Simulation summary

Formula & Space group & System & Theory & Remark & Electron affinity χ [eV] \\
\hline
SbAsO3 & P21/c & sheet, 2 layers & HISS & - & 1.53 \\
HfTeSe$_{4}$ & P2/m, monoclinic & 2D form, N = 3 layers & r2SCAN+D3(BJ) & - & 4.63 \\
KCaBr3 & R-3 & (10-11) surface, 12.5 Å film & r²SCAN & - & 1.56 \\
ordered Si$_{0.5}$Sn$_{0.5}$ & P4$_{3}$22, tetragonal & (001) surface, film thickness: 7.4 Å, termination: H & PBEsol & - & 3.67 \\
ordered Ga$_{0.8}$Al$_{0.2}$As$_{0.8}$Sb$_{0.2}$ & R3m, rhombohedral & (11-20) surface, 8.1 Å slab & HSE06 & - & 3.81 \\
ordered In$_{0.875}$Ga$_{0.125}$Se & Cm, monoclinic & 2D form, N = 2 layers & rVV10 & doubtful & 4.96 \\
CrMgRbBr$_{6}$ & P312, trigonal & (11-20) surface, 10.0 Å slab & HISS & - & 5.00 \\
ordered Mg$_{0.5}$Cd$_{0.5}$S & Pmc2$_{1}$, orthorhombic & (110) surface, 14.1 Å slab & HISS+SOC & - & 3.50 \\